Calculated properties

PBEsol run on Au3SnSb2 (I4/mmm, #139) (remark: without LO-TO splitting) finished: highest zone-center phonon = 144 cm⁻¹
PBEsol run on Y4SnC2Bi (P-6m2, #187) (remark: without LO-TO splitting) finished: highest zone-center phonon = 485 cm⁻¹